DFT results

| Compound | Case | Method | Final-state length of the newly formed Ge–H bond [Å] |
|---|---|---|---|
| Ge(111), with one H on each top Ge atom | etch step (*Ge)SiBr3 + HCl(g) → *GeH + SiBr3Cl(g) (HCl breaking the last Si-Ge back bond), 1.25 nm² cell | r2SCAN+rVV10 | 1.54 |